Computed values

When the C-Al pair (C_O–Al_Zr) in m-zirconium oxide (charge +2, spin 1/2, on the O site with 3 Zr at a mean 2.09 Å, about C1 symmetry, nucleus: O with 1 C at 1.38 Å and 2 Zr at 2.13 to 2.19 Å, 1.38 Å from the atom with the most spin) is calculated with PBEsol on HSE06 geometries, the isotropic ¹⁷O hyperfine coupling a is -2.16 MHz, the axial ¹⁷O hyperfine coupling b (A∥ = a + 2b) is -10.4 MHz, the quadrupole coupling eQVzz/h of ¹⁷O is -6.30 MHz and the net spin on the atom (in its Voronoi cell) is 0.071 electrons.

When F on O's site next to Li on Ga's site in β-Ga2O3 (C2/m) (charge +1, spin 1, on the Ga site with 4 O at a mean 1.84 Å and the O site with 3 Ga at a mean 1.91 Å, about Cs symmetry, nucleus: O with 2 Ga at 1.89 to 2.01 Å and 1 Li at 1.93 Å, with the most spin, mean of 2 alike) is calculated with DD-PBE0 on HSE06 geometries, the isotropic ¹⁷O hyperfine coupling a is -31.1 MHz, the axial ¹⁷O hyperfine coupling b (A∥ = a + 2b) is -63.3 MHz, the quadrupole coupling eQVzz/h of ¹⁷O is -12.5 MHz and the net spin on the atom (in its Voronoi cell) is 0.829 electrons.

We ran DD-PBE0 on HSE06 geometries on the Mg-Mg pair (Mg_Al–Mg_Al) in sapphire (aluminium oxide) (charge +1, spin 3/2, about C1 symmetry, nucleus: O with 4 Al at 1.87 to 2.03 Å, 3.84 Å from the atom with the most spin) (remark: the ground state is unsure) and found that its isotropic ¹⁷O hyperfine coupling a is -2.89 MHz, its axial ¹⁷O hyperfine coupling b (A∥ = a + 2b) is -3.92 MHz, its quadrupole coupling eQVzz/h of ¹⁷O is 1.43 MHz and its net spin on the atom (in its Voronoi cell) is 0.064 electrons.

When the Sn-Ba pair (Sn_Hf–Ba_Hf) in baddeleyite-type hafnium dioxide (charge -1, spin 1/2, about C1 symmetry, nucleus: O with 1 Sn at 1.99 Å, 1 O at 2.04 Å, 2 Hf at 2.08 to 2.85 Å and 1 Ba at 2.48 Å, 2.04 Å from the atom with the most spin) is calculated with DD-PBE0 on HSE06 geometries, the isotropic ¹⁷O hyperfine coupling a is -68.7 MHz, the axial ¹⁷O hyperfine coupling b (A∥ = a + 2b) is -71.4 MHz, the quadrupole coupling eQVzz/h of ¹⁷O is 5.89 MHz and the net spin on the atom (in its Voronoi cell) is 0.423 electrons.

We ran DD-PBE0 on HSE06 geometries on an Os substitutional on Ti (Os_Ti) in rutile titania (charge +2, spin 1, about C2h symmetry, nucleus: O with 3 Ti at 1.90 to 1.97 Å, 5.44 Å from the atom with the most spin, mean of 2 alike) and found that its isotropic ¹⁷O hyperfine coupling a is -1.15 MHz, its axial ¹⁷O hyperfine coupling b (A∥ = a + 2b) is -0.09 MHz, its quadrupole coupling eQVzz/h of ¹⁷O is 1.41 MHz and its net spin on the atom (in its Voronoi cell) is 0.001 electrons.

We ran DD-PBE0 on HSE06 geometries on the Ti-B pair (Ti_Mg–B_Mg) in magnesia (charge +2, spin 1/2, about C1 symmetry, nucleus: O with 5 Mg at 2.09 to 2.16 Å and 1 Ti at 2.10 Å, 2.1 Å from the atom with the most spin) and found that its isotropic ¹⁷O hyperfine coupling a is 0.63 MHz, its axial ¹⁷O hyperfine coupling b (A∥ = a + 2b) is -3.57 MHz, its quadrupole coupling eQVzz/h of ¹⁷O is 0.49 MHz and its net spin on the atom (in its Voronoi cell) is 0.025 electrons.

We ran PBEsol on HSE06 geometries on Mg on Hf's site next to Ta on Hf's site in HfZrO4 (Pc) (polar orthorhombic phase, Hf and Zr in alternate (001) planes, charge 0, spin 1/2, about C1 symmetry, nucleus: O with 2 Hf at 2.02 to 2.21 Å and 1 Zr at 2.17 Å, 2.62 Å from the atom with the most spin) and found that its isotropic ¹⁷O hyperfine coupling a is -8.04 MHz, its axial ¹⁷O hyperfine coupling b (A∥ = a + 2b) is -17.5 MHz, its quadrupole coupling eQVzz/h of ¹⁷O is 1.73 MHz and its net spin on the atom (in its Voronoi cell) is 0.110 electrons.

We ran DD-PBE0 on HSE06 geometries on a Fe substitutional on La (Fe_La) in hexagonal lanthanum(III) oxide (charge +2, spin 7/2, about Cs symmetry, nucleus: O with 5 La at 2.64 to 2.78 Å and 3 O at 2.66 to 3.02 Å, 3.28 Å from the atom with the most spin, mean of 2 alike) and found that its isotropic ¹⁷O hyperfine coupling a is -6.30 MHz, its axial ¹⁷O hyperfine coupling b (A∥ = a + 2b) is -17.1 MHz, its quadrupole coupling eQVzz/h of ¹⁷O is -14.4 MHz and its net spin on the atom (in its Voronoi cell) is 0.812 electrons.